DFT (PBEsol) gives the (110) face of WCuAl4 intermetallic [#67] (slab thickness = 6.7 Å) a surface formation energy of 1.59 J/m^2.
DFT-LDA predicts that the (001) surface of AlSc2N3 [I4/mmm] (19.6 Å film) (remark: doubtful: it includes the strain energy of another functional's geometry) has a surface formation energy of 1.25 J/m^2.
MACE-MPA-0 (machine-learned potential) gives the (11-20) face of HfWN2 (hafnium tungsten nitride) [#187] (slab thickness = 5.9 Å) a surface formation energy of 1.19 J/m^2.
DFT (PBE) gives the (001) surface of W2Mo5 [C2/m] (10.5 Å film) a surface formation energy of 3.19 J/m^2.
DFT (PBEsol) predicts that the (010) face of RhCuAl2 intermetallic [#12] (slab thickness = 5.7 Å) has a surface formation energy of 1.81 J/m^2.
DFT (PBEsol) gives the (010) face of Ga3PAsSb [#8] (slab thickness = 4.1 Å) a surface formation energy of 0.53 J/m^2.
DFT (PBEsol) predicts that the (10-10) face of NiAs-type NiTe (slab thickness = 6.9 Å) has a surface formation energy of 0.54 J/m^2.
DFT-LDA predicts that the (100) face of K4NaCl5 (potassium sodium chloride) [#12] (slab thickness = 19.1 Å) has a surface formation energy of 0.53 J/m^2.
PET-OMAD-S+D3(BJ) (machine-learned potential) gives the (10-10) face of CdS (cadmium sulfide) [#194] (slab thickness = 13.2 Å) a surface formation energy of 0.86 J/m^2.
DFT (PBEsol) gives the (100) face of Ni3Sn intermetallic [#59] (slab thickness = 8.4 Å) a surface formation energy of 1.68 J/m^2.
DFT (PBEsol) predicts that the (0001) surface of Ga2Se3 [P6122] (16.0 Å film) has a surface formation energy of 0.10 J/m^2.
r2SCAN meta-GGA gives the (100) face of HfCoNiSi2 (hafnium cobalt nickel silicide) [#119] (slab thickness = 7.4 Å) (remark: doubtful: the cells may differ in a second way, such as a distortion that only some of them made, so their differences needn't come from the stated change) a surface formation energy of 2.51 J/m^2.